DFT results

* CoPd2Sn4 in No. 12, (001) in-plane biaxial strain of +3%, no out-of-plane cell relaxation: DFT (r2SCAN) N(E) within ~0.2 eV of EF 0.493 states/eV per atom, total energy per atom referenced to zero strain 20.94 meV atom⁻¹, avg. in-plane stress (+ = tension) 4.802 GPa
* Ba2Mg4GaSn3 in P-4m2: MS2 N(E) within ~0.2 eV of EF 0.372 states/eV per atom
* AgBi2PbTe4 in No. 10, 2 GPa: MS1 (remark: doubtful) N(E) within ~0.2 eV of EF 0.431 states/eV per atom
* Hf2Sn in P63/mmc: DFT (r2SCAN) N(E) within ~0.2 eV of EF 0.399 states/eV per atom, G_Hill 60.29 GPa, Young's modulus E in the Hill approximation 155.0 GPa, elastic constant C11 211.2 GPa, elastic constant C12 99.94 GPa, elastic constant C13 52.47 GPa
* Pd5Ru in No. 12, [100] axis strained by +1.6%, remaining dimensions unchanged: SOGGA N(E) within ~0.2 eV of EF 1.614 states/eV per atom, total energy per atom referenced to zero strain 4.008 meV atom⁻¹, uniaxial stress (tension positive) 5.604 GPa
* Au4In3Y2 in No. 164, using the Y2Ni4In3 cell parameters: DFT (r2SCAN) N(E) within ~0.2 eV of EF 0.291 states/eV per atom
* hcp Cd in No. 194: optB88-vdW (remark: doubtful: it relaxed to a cell whose proportions differ from the given one's by over 8%) N(E) within ~0.2 eV of EF 0.330 states/eV per atom, avg. Fermi velocity vF 11.74 10⁵ m/s
* Cs2Li2O4Rh in No. 71: DFT-PBEsol N(E) within ~0.2 eV of EF 0.405 states/eV per atom, spin polarisation near the Fermi level -88.65 %, maximum spin magnetic moment on a single atom 0.534 Bohr magnetons